DFT results

We ran optB88-vdW//rev-vdW-DF2 on CH2NH adsorbed on the Al/Sc termination of Al3Sc(111) (remark: the same calculation in rev-vdW-DF2 missed its lab check) and found that its adsorption energy ΔE_ads (exothermic negative) is -2.12 eV and its E_f [CH4(g)/NH3(g)/H2(g) reference] is 0.23 eV.
We ran r²SCAN on interstitial H in amorphous In-Ga-Zn oxide (In:Ga:Zn = 3:1:2) (charge +1, as a hydroxyl whose O is bonded to In at 2.12 Å, In at 2.14 Å, with the next O 1.8 Å from H) (remark: a learned potential made the glass; this method's wavenumbers just missed their lab check) and found that its harmonic O–H stretch wavenumber is 3387 cm^-1, its O-H bond length is 0.981 Å and its QTAIM charge of H is 0.61 e.
We ran optB88-vdW//r2SCAN+rVV10 on the reaction Ru(C6H6)(chd) → Ru(C6H6)* + chd (with further changes of bonds; Ru(C6H6)(chd) = (benzene)(1,3-cyclohexadiene)ruthenium) on a-Al2O3 (7.2 OH/nm²) (1.11 nm² cell) (remark: not checked against measurements; one patch of a glass that a learned potential made; other bonds change too; the slab has a lower form) and found that its energy of the adsorbed products relative to the separated reactants is -0.69 eV, its overall reaction energy, separated reactants to separated products is -0.03 eV and its by-product desorption energy is 0.65 eV.
We ran PBEsol on polar Pca2₁ HfO2 containing Mg on 6.25% of cation sites together with compensating O-site vacancies on 3.12% of O sites ((111) film at 0% biaxial strain, one quasi-random Hf30Mg2O62 cell) (remark: not checked against measurements) and found that its unit-cell parameter a is 5.214 Å, its b-axis lattice parameter is 5.028 Å and its unit-cell edge c is 5.046 Å.
We ran r2SCAN on PBEsol geometries on randomly placed Si atoms on Ta sites in tantalum(III) nitride [#187] (11.8 per 100 lattice sites, or 24% of the Ta sites) (remark: many defects may have changed form on relaxing) and found that its density of states at the Fermi level is 0.17 states/(eV atom).
When Mo substituting for Si at the (211) twin boundary in C11b MoSi2 (one antisite atom per 0.85 nm²) is calculated with r²SCAN (remark: not checked against measurements), the change in interfacial cohesion per antisite atom from the Rice-Wang thermodynamic model (negative = embrittling), antisite atom relaxed to its most stable site on either fracture surface is 0.31 eV, the antisite-induced change in the work of separation per area, most stable site on either fracture surface is 0.06 J m⁻² and the E_seg^FS, antisite from bulk MoSi2 to its most stable site on either fracture surface (negative = binding) is -2.83 eV.
When the wet-etch step in which HF and H3O⁺ in water jointly break the Hf-O bond of the HfO2 cluster model Hf(OH)3-OHf(OH)3 (3 further explicit waters, etchant at 1 mol/L, its parts already together, a path on which the metal first binds the new group) is calculated with r2SCAN-D4/SMD//B3LYP-D4 (remark: this method missed its lab check; includes the metal's uptake of water; the metal may hold too few waters; forms with a further bridge, which can be much lower, were left out), the G_rel of the reactant complex (RC) at 25 °C, with the infinitely separated reactants set to zero is -150.2 kJ/mol, the Gibbs free energy of the first transition state (Hf-F bond formation) relative to the separated reactants at 25 °C is -105.5 kJ/mol, the Gibbs energy with respect to the infinitely separated reactants of the intermediate with the bond intact and a new group other than water coordinated to the metal at 25 °C is -184.8 kJ/mol, the ΔG of TS2 vs. separated reactants (Hf–O cleavage, 25 °C) is -124.4 kJ/mol and the product-complex free energy at 25 °C, referenced to the free reactants is -169.1 kJ/mol.
We ran optB88-vdW//r2SCAN+rVV10 on the reaction Mo(CO)6 → MoC6O6(NH2)* (in which the surface's Si-N bond parts, with what it took from the surface in brackets) on amorphous Si3N4 with 4.3 NH2 and 4.3 NH per nm² (1.16 nm² cell) (remark: not checked against measurements; its edge-sharing tetrahedra may be unusually reactive; one patch of a glass that a learned potential made; the slab has a lower form) and found that its reaction energy before product desorption, relative to the separated reactants, with the surface annealed is -0.62 eV.
When the reaction Rh(acac)(CO)2* + O* → Rh(CH3C(O)CHC(CH2)O)(CO)2* + OH* on Rh(211) (acac: acetylacetonate) is calculated with r2SCAN+rVV10//rev-vdW-DF2 (remark: the same calculation in rev-vdW-DF2 missed its lab check; the slab's lower magnetic state isn't used), the activation barrier with respect to the separately adsorbed reactants is 1.34 eV.
When interstitial Ar in monoclinic HfO2 [P21/c] (in the lowest form on its migration path) is calculated with r²SCAN (remark: not checked against measurements), the relaxation volume ΔV_rel of the 0 charge state is 13.1 Å^3.
When antimony ad-atom on a free-standing GaS sheet one layer thick is calculated with r2SCAN+rVV10 with spin–orbit coupling (remark: such values missed their lab check), the charge-state transition level (0/−) referenced to the VBM is 2.85 eV, the charge-state transition level (0/−) under the CBM is -0.05 eV and the (0/-1) transition level referenced to vacuum is -3.64 eV.
We ran CCSD(T)//ωB97X-D3(BJ) on gaseous ZnCl2(PH3) (name: dichloro(phosphine)zinc) (remark: not checked against measurements) and found that its vertical ionization potential is 10.56 eV, its adiabatic electron affinity (optimised anion fragmented but still loosely held together) is 0.81 eV and its anion vertical detachment energy (anion consists of loosely bound fragments) is 2.51 eV.
When H-terminated Si(100)-(2×1), one H per dimer atom, with 1.7 HF per nm² adsorbed (1.18 nm² cell) is calculated with r2SCAN+rVV10 (remark: a rebuilt layer, which a real surface needn't reach; this method missed its lab check on level shifts), the vacuum level shift relative to the unmodified surface, referenced to the electrostatic potential deep in the slab is 0.22 eV.
We ran ωB97M-V/SMD//B3LYP-D4 on the hydrolysis of the B–F bond in [B(OH)F2–F]⁻ by H2O in aqueous solution (3 further explicit waters, in pure water, dissociative path) (remark: this method missed its lab check; no saddle was found, so a constrained structure stands in for it) and found that its electronic energy of the first transition state relative to the separated reactants (B-F breaks) is 57.2 kJ/mol and its electronic energy of the second transition state relative to the separated reactants (B-O forms and H transfer) is 46.6 kJ/mol.
When a Hf atom (bonded to 4 Cl, and to F of the surface) of intact adsorbed HfCl4 on (101) face of alpha-cristobalite (SiO2) bearing 4.9 fluorine atoms per square nanometer (coverage 0.61 per nm²) is calculated with PBEsol ΔSCF on r2SCAN+rVV10 geometries (remark: not checked against measurements; less sure for a transition metal in a compound), the shift in Hf 4f7/2 core ionisation energy relative to hafnium attached to 4 Cl in HfCl4 gas is -0.64 eV.
We ran LC-ωPBE-D3(BJ)/SMD//B3LYP-D4 on H2PO4⁻-promoted hydrolytic scission of the Si–N bond of the Si3N4 model cluster Si(OH)3-N(SiH3)2 in water (3 further explicit waters, etchant at 1 mol/L, associative path) (remark: this method missed its lab check; in ωB97M-V/SMD it lies below a neighboring minimum, so is no barrier from that side) and found that its ΔG(TS2, Si–N cleavage + H transfer) vs. separated reactants at 25 °C is 59.3 kJ/mol.